the study of doping limits (r2SCAN, against HSE06's band edges) predicts that monoclinic Ag2Te3O8 (P21/c) has a p-type doping limit above the valence-band top of 1.20 eV.